First-principles data

Compound; Space group; Functional; Result
InAlTe3; Cc; DFT-PBEsol; lowest optical phonon frequency at Γ (imaginary shown as negative) 34.69 cm^-1
LiAlI4; No. 82; DFT-r2SCAN; atomic volume 41 Å3/atom